{"formula": "gas-phase ion-pair formation e⁻ + InMe2(OPh) → InMe2⁺ + OPh⁻ + e⁻", "xc": "r2SCAN-D4//ωB97X-D3(BJ)", "remark": "not checked against measurements", "thermochemical threshold at 0 K [eV]": 6.45}
{"formula": "the gas-phase ion-pair formation e⁻ + GaMeF → GaMe⁺ + F⁻ + e⁻", "xc": "CCSD(T)//ωB97X-D3(BJ)", "remark": "not checked against measurements", "thermochemical threshold at 0 K [eV]": 8.55}